Computed values

According to DD-r2SCAN, a C substitutional on O (CO) in β-Ga2O3 (space group #12) (on the O site with 4 Ga neighbours at a mean 2.01 Å, net spin 1 μB at charge -1 and 0 μB at charge -2, in a metastable form at charge -1) (remark: such values missed their lab check) has a relaxation energy in charge state -1, from the equilibrium geometry of charge state -2 of 1.12 eV, a Huang–Rhys factor on the q = -1 potential energy surface, starting from the q = -2 structure of 26, a ħΩ (charge -1, -1/-2 configuration coordinate) of 36 meV, a relaxation energy in charge state -2, from the equilibrium geometry of charge state -1 of 1.25 eV, a Huang–Rhys factor on the q = -2 potential energy surface, starting from the q = -1 structure of 26 and a ħΩ (charge -2, -1/-2 configuration coordinate) of 42 meV.

At the DD-r2SCAN level, a Se substitutional on O (SeO) in GaInO4Zn (space group #10) (with its cations ordered, on the O site with 2 Ga + 2 Zn neighbours at a mean 2.03 Å, net spin 0 μB at charge +2 and 1 μB at charge +1) (remark: one charge is never the lowest (negative U); such values missed their lab check) shows a relaxation energy in charge state +2, from the equilibrium geometry of charge state +1 of 1.92 eV.

At the HISS level, Y on Al's site next to a vacancy of Al in wurtzite AlN (space group P63mc) (net spin 2 μB at charge +1 and 3 μB at charge 0, in a metastable form at charge +1) (remark: the same atoms are lower as another defect; may be a broken-symmetry spin state; the spin is unsure; such values missed their lab check) shows a relaxation energy in charge state +1, from the equilibrium geometry of charge state 0 of 0.99 eV, a Huang–Rhys factor on the q = +1 potential energy surface, starting from the q = 0 structure of 25, a ħΩ (charge +1, +1/0 configuration coordinate) of 34 meV, a relaxation energy in charge state 0, from the equilibrium geometry of charge state +1 of 0.71 eV, a Huang–Rhys factor on the q = 0 potential energy surface, starting from the q = +1 structure of 17 and a ħΩ (charge 0, +1/0 configuration coordinate) of 34 meV.

According to DFT (r2SCAN), a C interstitial (C(i)) in zinc-blende Si0.5Ge0.5 (an ordered alloy, net spin 0 μB at charge 0 and 1 μB at charge -1) (remark: such values missed their lab check) has a relaxation energy in charge state 0, from the equilibrium geometry of charge state -1 of 0.14 eV, a Huang–Rhys factor on the q = 0 potential energy surface, starting from the q = -1 structure of 9.3, a ħΩ (charge 0, 0/-1 configuration coordinate) of 15 meV, a relaxation energy in charge state -1, from the equilibrium geometry of charge state 0 of 0.05 eV, a Huang–Rhys factor on the q = -1 potential energy surface, starting from the q = 0 structure of 4.6 and a ħΩ (charge -1, 0/-1 configuration coordinate) of 12 meV.